Q: What does PBEsol+DMFT give for GaRhRuHf [No. 216]?
A: The largest lasting moment of a d shell in the paramagnet is 0.000 μB, the largest instantaneous moment of a d shell is 1.429 μB and the mass enhancement of the quasiparticles is 1.102.

Task: estimate the r2SCAN meta-GGA result for SnSiGe2 [R3m] (+3% biaxial strain in the (0001) plane).
Answer: volume 26.1 Å³ per atom

Q: What does PET-MAD-S 1.6+D3(BJ) (machine-learned potential) give for Sr2AlNbO6 [Fm-3m] (+4.5% uniaxial strain along [111], other dimensions held)?
A: The energy relative to the unstrained cell is 23.45 meV/atom and the uniaxial stress, positive in tension is 13.73 GPa.

Task: estimate the DFT (PBEsol) result for Al$_{3}$In$_{2}$PAs$_{4}$ [No. 119] (+1.2% shear strain between [001] and [100]).
Answer: energy relative to the unstrained cell 0.483 meV/atom and shear stress 0.532 GPa

Task: estimate the r2SCAN meta-GGA result for HgAg$_{2}$GeTe$_{4}$ [No. 121].
Answer: lowest optical phonon at the zone centre (negative if imaginary) 21.02 cm⁻¹

Task: estimate the GFN1-xTB (tight binding) result for SnGe [P-6m2] (-2% uniaxial strain along [0001]).
Answer: energy relative to the unstrained cell 3.069 meV/atom and uniaxial stress, positive in tension -1.774 GPa

Q: What does HSE06 hybrid DFT give for Cd2SnS2Te [P3m1] (on the lattice of Pb2SnS2Te)?
A: The theoretical band gap is 0.50 eV.

Task: estimate the DFT (PBEsol) result for Al$_{2}$C$_{3}$N$_{6}$ [No. 167].
Answer: elastic constant C13 47.57 GPa, elastic constant C33 547.2 GPa, elastic constant C44 30.21 GPa, Poisson's ratio (Hill average) 0.279, longitudinal speed of sound in a polycrystal 8.520 km/s and transverse speed of sound in a polycrystal 4.718 km/s